r2SCAN run on (1 1 0) NaCl-type SrO surface, outermost layer half a layer of SrO, subsurface SrO, from the bulk band edges finished: IP = 4.0 eV
r2SCAN with HSE06 band edges run on monoclinic MgTeO₄ (P2/c), point defect Li_Mg (remark: further charges may be stable) finished: (0/1−) acceptor level above the valence band = 1.35 eV, (0/1−) acceptor level below the conduction band = 2.26 eV